First-principles data

PtRb2S2 (Immm), +3% biaxial (001) strain at constant perpendicular cell length by PBE => average nearest-neighbor distance ⟨d_NN⟩ 2.831 Å, minimum first-shell distance around S 2.426 Å, distance from sulfur to the furthest atom in its first coordination sphere 2.426 Å
Ga5As4Sb (Imm2), +1.5% biaxial strain in the (010) plane, other dimensions held by PBEsol => average nearest-neighbor distance ⟨d_NN⟩ 2.486 Å, minimum first-shell distance around As 2.467 Å, distance from arsenic to the furthest atom in its first coordination sphere 2.506 Å
ordered W0.25Mo0.75SSe (Pm), +2% biaxial (001) strain at constant perpendicular cell length by rev-vdW-DF2 => average nearest-neighbor distance ⟨d_NN⟩ 2.469 Å, minimum first-shell distance around S 2.425 Å, distance from sulfur to the furthest atom in its first coordination sphere 2.441 Å
ZrSnS2Se2 (Cm), +2.4% biaxial strain in the (100) plane, other dimensions held by r2SCAN+D3(BJ) => average nearest-neighbor distance ⟨d_NN⟩ 2.619 Å, minimum first-shell distance around Se 2.690 Å, distance from selenium to the furthest atom in its first coordination sphere 2.814 Å
Ti5Ge3 (P6_3/mcm), under uniaxial strain of +3% in the [0001] direction, other dimensions fixed by PBEsol => average nearest-neighbor distance ⟨d_NN⟩ 2.587 Å, minimum first-shell distance around Ge 2.566 Å, distance from germanium to the furthest atom in its first coordination sphere 3.126 Å
CoAgCu3 (I4mm), +1.6% biaxial strain in the (001) plane, other dimensions held by PBEsol => average nearest-neighbor distance ⟨d_NN⟩ 2.535 Å, minimum first-shell distance around Ag 2.650 Å, distance from silver to the furthest atom in its first coordination sphere 2.752 Å
AlGa4InP6 (R3), +2% biaxial (0001) strain at constant perpendicular cell length by PBEsol => average nearest-neighbor distance ⟨d_NN⟩ 2.397 Å, minimum first-shell distance around Ga 2.374 Å, distance from gallium to the furthest atom in its first coordination sphere 2.429 Å
InCuO2 (P3m1), under uniaxial strain of +3% in the [0001] direction, other dimensions fixed by PBEsol => average nearest-neighbor distance ⟨d_NN⟩ 2.067 Å, minimum first-shell distance around O 2.014 Å, distance from oxygen to the furthest atom in its first coordination sphere 2.262 Å
NbLiO3 (P4mm), shear strain of +3.38% between the [001] and [110] directions by PBEsol => average nearest-neighbor distance ⟨d_NN⟩ 1.918 Å, minimum first-shell distance around O 1.792 Å, distance from oxygen to the furthest atom in its first coordination sphere 2.104 Å
MoS2, sheet, +1% biaxial strain in its plane by PBEsol => average nearest-neighbor distance ⟨d_NN⟩ 2.401 Å, thickness between the outermost atoms 3.436 Å, minimum first-shell distance around S 2.373 Å, distance from sulfur to the furthest atom in its first coordination sphere 2.500 Å
ordered Ga0.5Al0.5As (P-4m2), in the GaAlP2 lattice by PBE => average nearest-neighbor distance ⟨d_NN⟩ 2.383 Å, mean bond length between the As site and its 4 nearest neighbours 2.384 Å
Pt3SeS5, freestanding sheet, both in-plane lattice constants changed by +1.5% by PBEsol => average nearest-neighbor distance ⟨d_NN⟩ 2.401 Å, thickness between the outermost atoms 2.510 Å, minimum first-shell distance around Se 2.492 Å, distance from selenium to the furthest atom in its first coordination sphere 2.492 Å